According to DFT-r2SCAN, Ti₆Co₂Ir (#71) has a ρλ along the worst axis of 27.4 ×10⁻¹⁶ Ω m².
According to DFT-r2SCAN, YCu₂ZnGa (#44) has a ρλ along the worst axis of 11.3 ×10⁻¹⁶ Ω m².
At the DFT-r2SCAN level, Li₂SbSe₃ (#12) shows a ρλ along the worst axis of 46.1 ×10⁻¹⁶ Ω m².
According to DFT-r2SCAN, Y₂Fe₂C₃ (#12) has a ρλ along the worst axis of 47.8 ×10⁻¹⁶ Ω m².